Calculated properties

We ran r2SCAN on FrSH (space group I4/m) and found that its r2SCAN gap without the coupling is 3.90 eV. We ran r2SCAN on Pb<sub>2</sub>HgO<sub>2</sub>(SO<sub>4</sub>) (space group P-1) and found that its r2SCAN gap without the coupling is 3.02 eV. We ran r2SCAN on Cs<sub>4</sub>TeS (space group P4/mmm) and found that its r2SCAN gap without the coupling is 2.18 eV. When NaLiHgSe₂ (space group C2/m, No. 12) is calculated with r2SCAN, the r2SCAN gap without the coupling is 1.04 eV. When CH7N5O3 (space group P-1) is calculated with r2SCAN, the r2SCAN gap without the coupling is 3.97 eV. When LaBiO<sub>2</sub>S (space group P2<sub>1</sub>/m) is calculated with r2SCAN, the r2SCAN gap without the coupling is 2.88 eV. When Cs3BaMg2F9 (space group P-3m1) is calculated with r2SCAN, the r2SCAN gap without the coupling is 7.67 eV. When C<sub>6</sub>H<sub>15</sub>N<sub>3</sub>OP<sub>2</sub> (space group P-3) is calculated with r2SCAN, the r2SCAN gap without the coupling is 4.58 eV. When chlorothiazide form I (C<sub>7</sub>H<sub>6</sub>O<sub>4</sub>N<sub>3</sub>S<sub>2</sub>Cl) is calculated with r2SCAN, the r2SCAN gap without the coupling is 3.69 eV. When Fr<sub>2</sub>TlInCl<sub>6</sub> (space group Fm-3m) is calculated with r2SCAN, the r2SCAN gap without the coupling is 2.83 eV. We ran r2SCAN on Na<sub>8</sub>P<sub>8</sub>O<sub>24</sub>·6H<sub>2</sub>O (space group P-1) and found that its r2SCAN gap without the coupling is 5.63 eV. When LiP (space group P2<sub>1</sub>/c) is calculated with r2SCAN, the r2SCAN gap without the coupling is 1.10 eV.